## gamma′-Ni3Al (Pm-3m), Cu substituting for Al, substituted fraction x = 1/8
r²SCAN+rVV10 results
mean density of states in a window of roughly ±0.4 eV centred on EF: 0.690 states/eV per atom
spin polarisation in the vicinity of the Fermi level: -51.97 %
total spin magnetic moment of the cell: 8.428 μB
largest single-site spin moment (m_max): 0.418 μB

## Heusler FeCo2Ge, Ag substituting for Fe, substituted fraction x = 1/8
GGA-PBEsol results
mean density of states in a window of roughly ±0.4 eV centred on EF: 0.905 states/eV per atom
spin polarisation in the vicinity of the Fermi level: -55.75 %
total spin magnetic moment of the cell: 39.54 μB
largest single-site spin moment (m_max): 2.893 μB

## orthorhombic Nb2Mo3Si10 (Fmmm), neutral Si on the Mo site (site 1 of 2), supercell size: 45 atoms
HISS results
mean density of states in a window of roughly ±0.4 eV centred on EF: 0.157 states/eV per atom

## hexagonal CaIrO3 (P6322), Pt substituting for Ir, substituted fraction x = 1/6
r²SCAN+rVV10 results
mean density of states in a window of roughly ±0.4 eV centred on EF: 0.318 states/eV per atom

## orthorhombic SrAg2Al2 (Cmme), Ge substituting for Al (4-fold site), substituted fraction x = 1/12
r²SCAN results
mean density of states in a window of roughly ±0.4 eV centred on EF: 0.447 states/eV per atom

## cubic La6NiSn2 (Fm-3m)
GGA-PBEsol results
mean density of states in a window of roughly ±0.4 eV centred on EF: 0.997 states/eV per atom

## TiAl3-type Pd3In (I4/mmm), Hg substituting for In, 1 in 8
HSE results
mean density of states in a window of roughly ±0.4 eV centred on EF: 0.303 states/eV per atom

## tetragonal Ti3MnFe2 (P4/mmm), Mg substituting for Mn, substituted fraction x = 1/4
r²SCAN+rVV10 results
remark: doubtful
mean density of states in a window of roughly ±0.4 eV centred on EF: 0.831 states/eV per atom
spin polarisation in the vicinity of the Fermi level: -27.08 %
total spin magnetic moment of the cell: 7.496 μB
largest single-site spin moment (m_max): 3.191 μB